Sc2TiB4N (R-3m), spin-orbit: if heavy
functional: r2SCAN
r2SCAN electron-phonon resistivity at 300 K in the lowest-resistivity direction, including any SOC correction: 12.89 μΩ-cm
maximum-to-minimum directional resistivity ratio from r2SCAN with any spin-orbit coupling correction: 1.48
ρ_ph(77 K) from Ziman's formula (r2SCAN, with any SOC correction): 0.32 μΩ-cm
d ln ρ_e-ph/dT at T = 300 K (r2SCAN, SOC-corrected where applicable): 0.557 % per K
r2SCAN Drude scattering time τ of electrons at 300 K, including any SOC correction: 23.0 fs
bare plasma frequency from the r2SCAN functional, after any correction for spin-orbit effects: 3.84 eV

Cd3Hg3S8Zn2 (R3m), temperature: 300
functional: r²SCAN+rVV10
lattice thermal conductivity along the c axis at 300 K (BTE, r2SCAN): 1.09 W/(m·K)

Cs2GePb (C2)
functional: G0W0 with spin-orbit coupling
calculated band-gap energy: 1.65 eV

Hf2TiIr3Bi2Sb (I-4m2)
functional: r2SCAN
density: 13.31 g/cm³
ΔE vs. competing phases: 33 meV atom⁻¹
cohesive energy (E_coh): 5.87 eV per atom

Cs5Tl3Ni8Cr12O48 (R3)
functional: r²SCAN+U
bulk elastic modulus: 56 GPa

InO6SnTa (P312)
functional: r2SCAN
volume per atom: 11.8 Å^3/atom

BaO12Sr3Ti4 (I4mm)
functional: r2SCAN
magnetic moment per atom: 0.00 μ_B/atom

DyZnGa (P63mc)
functional: PBEsol
ρ(300 K) for 8 nm × 8 nm wire: 39.8 μΩ-cm

Nb4VBe2Si (I4/mcm)
functional: r2SCAN
ΔE_f: -0.36 eV per atom

CdS (cadmium monosulfide) (P4/nmm)
functional: G0W0 from r²SCAN
G0W0 quasiparticle lifetime of electrons 15 eV above the conduction band minimum: 0.63 fs

CuGa2 (Fm-3m)
functional: r²SCAN, for the best-conducting or the mean polarisation
remark: above a zero of ε1 at 1.96 eV that is too damped to count
lowest plasmon energy ħω_p (highest-conductivity or averaged polarization): 14.56 eV

AsGa4Sb3 (P-43m)
functional: HSE06, on the structure from r²SCAN+rVV10
ε_∞ (HSE06): 13.32
expt.: GaAs0.25Sb0.75 (alloy): electronic permittivity 12.1 (film, 77 K, spectral thermal emittance)

GeS2Y3 (Immm)
functional: r²SCAN, from the optical spectrum
plasma frequency of the Drude term: 4.14 eV

Cu3O9W2 (Pnma)
functional: r²SCAN+U
bulk elastic modulus: 54 GPa

Ge3Si3As (Pnma)
functional: r2SCAN
Fermi velocity (RMS average): 5.18 10⁵ m/s
plasma frequency for light polarized along a: 3.75 eV
plasma frequency ω_p along b: 3.14 eV
ħω_p,c: 2.67 eV

rocksalt zirconium(III) nitride(100)
functional: PBEsol
E_vac − E_F: 2.33 eV
expt.: ZrN (Fm-3m): work function 3.9 eV

BBeZr(10-12) (P63/mmc)
functional: r2SCAN
E_vac − E_F: 4.00 eV

rocksalt magnesium monoxide
functional: r²SCAN+rVV10
ΔE_f: -3.05 eV per atom
expt.: formation enthalpy -601.7 kJ/mol (NaCl type, 298 K)

As2CdMg2 (Fdd2)
functional: r²SCAN+rVV10
magnetic moment per atom: 0.00 μ_B/atom

N4OTi4(130) (I4/m)
functional: r2SCAN
specific surface energy: 1.32 J/m²

YSF (P-6m2)
functional: r2SCAN
r2SCAN-calculated ε_inf: 5.27

NaCaTa2O6 (Pmn21)
functional: r²SCAN, for the best-conducting or the mean polarisation
lowest plasmon energy ħω_p (highest-conductivity or averaged polarization): 1.82 eV

CuLaO2 (Pnma)
functional: r2SCAN
largest principal value of the r2SCAN BTE lattice thermal conductivity tensor at 300 K: 5.55 W/(m·K)

BaZrTeO6 (P312)
functional: PBE0
low-frequency dielectric constant: 11.2

ReO3-type ferric fluoride (Pm-3m)
functional: r²SCAN+U
magnetic moment per atom: 0.00 μ_B/atom

BiLaMgO6Si (P21), wavelength: 589
functional: HSE06 with independent particles
α at 589 nm based on the HSE06 electronic structure: 0 per μm
HSE06 high-frequency dielectric constant in the independent-particle approximation: 4.39
Abbe number from the HSE06 band structure: 34.6

Cs4S2SeTe3 (Pm)
functional: r²SCAN, static, by perturbation theory
max. static d_eff (all polarizations parallel): 174.14 pm/V
static Kurtz–Perry effective NLO coefficient d_KP: 78.15 pm/V

Ca2Fe2O5 (Pnma), temperature: 300
functional: Boltzmann equation in PET-OMat, on a structure that the potential relaxed and DFT didn't
wave-like tunneling fraction of κ_L at 300 K from the Boltzmann transport equation with a machine learning potential: 20.71 %
τ_4ph⁻¹/τ_tot⁻¹ for heat-carrying phonons at T = 300 K (machine-learned potential, Boltzmann equation): 6.6 %
cutoff MFP giving half of the total lattice thermal conductivity at 300 K by the BTE with a machine-learned force field: 20.0 nm
κ_L along a at 300 K (MLIP, BTE): 2.98 W/(m·K)
lattice contribution to the thermal conductivity along b at 300 K (Boltzmann transport, ML interatomic potential): 3.92 W/(m·K)
phonon thermal conductivity along the c axis at 300 K from the BTE with an ML potential: 3.43 W/(m·K)

Ca6K2O15Si4 (P2/c)
functional: r2SCAN
bulk elastic modulus: 99 GPa

GeSe3Si (Imma)
functional: r2SCAN
magnetic moment per atom: 0.00 μ_B/atom

AlN (aluminium nitride) (Pbam)
functional: r2SCAN
bulk elastic modulus: 207 GPa
expt.: AlN (hexagonal, P63mc): bulk modulus 207.9 GPa

Al2Co2Si (P-3m1)
functional: r2SCAN
volume per atom: 12.6 Å^3/atom